First-principles data

| crystal | space group | measured | method | result |
|---|---|---|---|---|
| copper magnesium indium telluride (CuMgInTe3) | No. 8 | - | r2SCAN+rVV10 | net magnetization 0.00 Bohr magnetons per atom |
| tungsten boride (W3B5) | No. 155 | - | r²SCAN | shear modulus 240 GPa; Young's modulus 584 GPa |
| intermetallic MgCu3 | No. 221 | - | r²SCAN | atomic volume 12.9 Å^3/atom |
| manganese iron silicide (MnFeSi4) | No. 123 | - | r²SCAN | incompressibility 189 GPa |
| beta-strontium cyanamide | - | SrCN2 (phase not stated): formation enthalpy -72.5 kcal/mol (298 K) | r2SCANh | formation energy from the elements -0.98 eV per atom |
| diphosphorus triselenide (P2Se3) | No. 14 | - | r2SCAN+rVV10 | volumetric mass density 3.93 g/cc; E_hull (compound itself excluded from the hull) -2 meV/atom; cohesive energy (E_coh) 3.11 eV per atom |
| intermetallic Mg4Cu4InSn3 | No. 215 | - | r²SCAN | incompressibility 71 GPa |
| (001) AuSbTe surface | No. 12 | - | r2SCAN+rVV10 | surface formation energy 0.48 J/m^2 |
| scandium beryllium boride (ScBe2B) | No. 63 | - | r²SCAN | shear modulus 108 GPa; Young's modulus 253 GPa |
| intermetallic WRuOs | No. 63 | - | time-dependent LDA | TDDFT principal electron energy-loss peak position 28.5 eV |
| Si3P4 | No. 12 | - | r²SCAN | formation energy from the elements -0.12 eV per atom |
| intermetallic MoPd3Pt3 | No. 176 | - | r²SCAN | shear modulus 78 GPa; Young's modulus 212 GPa |